First-principles data

Task: estimate the r²SCAN with spin-orbit coupling result for Cs<sub>2</sub>NiTe<sub>2</sub> [Pbam] (temperature: 600, doping: 21).
Answer: inertial (conductivity) effective mass at 10²¹ electrons/cm³ and 600 K 1.39 m_0, (S²σ)_max for electron doping (CRTA, τ = 10 fs, T = 600 K) 56.9 μW/(cm K²), doping-optimised n-type power factor along the most favourable axis at 600 K for a 10 fs scattering time 166.4 μW/(cm K²), inertial (conductivity) effective mass at 10²¹ holes/cm³ and 600 K 5.41 m_0, p-type PF_max (600 K, τ = 10 fs) 26.9 μW/(cm K²) and (S²σ)_max for hole doping along the highest-PF axis (CRTA, τ = 10 fs, T = 600 K) 75.8 μW/(cm K²)